DFT results

- sapphire (aluminum(III) oxide), chlorine–gallium defect pair (Cl_O–Ga_Al), charge -1, atom: Cl with 3 Al at 2.13 to 2.23 Å, 1 Ga at 2.55 Å and 4 O at 2.69 to 2.74 Å, part of the defect: PBEsol ΔSCF on r2SCAN geometries (remark: such values missed their lab check, which had only other elements) core-level Cl 2p binding-energy shift (relative to Cl on O's site at charge +1) -1.56 eV
- 4H-carborundum, boron–chlorine defect pair (B_C–Cl_C), 4H polytype, charge +2, on the C site with 4 Si at 1.88 to 1.90 Å and the C site with 4 Si at 1.89 Å, atom: Cl with 4 Si at 2.25 to 2.33 Å, part of the defect: HSE06 ΔSCF on r2SCAN geometries (remark: such values missed their lab check, which had only other elements) core-level Cl 2p binding-energy shift (relative to Cl on C's site at charge +3) -0.38 eV
- monoclinic zirconium(IV) oxide in P2_1/c, chlorine–magnesium defect pair (Cl_O–Mg_Zr), charge +3, on the O site with 3 Zr at 2.05 to 2.16 Å, atom: Cl with 2 O at 1.64 to 1.65 Å, 1 Mg at 2.44 Å and 4 Zr at 2.82 to 3.16 Å, part of the defect: HSE06 ΔSCF on r2SCAN geometries (remark: such values missed their lab check, which had only other elements) core-level Cl 2p binding-energy shift (relative to Cl on O's site at charge +1) 4.80 eV